formula	system	functional	average distance between the defect H and its 2 neighbouring Zn atoms in a supercell of 64 lattice sites sampled at a single k-point [Å]
ZnTe	Hᵢ, orthorhombic C_2v center, charge q = -1	RPBE at r²SCAN's lattice	1.751